Calculated properties

* ordered Ba1.5Sr0.5SnO4 in Amm2, #38: HSE06 ΔH_mix relative to Ba2SnO4 (I4/mmm) and Sr2SnO4 (I4/mmm) 7.678 meV/atom
* Zr2Zn3Ga3 in Pmmm, Tl substituting for Ga (next to 2 Ga, 6 Zn and 4 Zr), 1 in 12: HSE06 DOS within ~0.4 eV of EF 0.220 states/eV per atom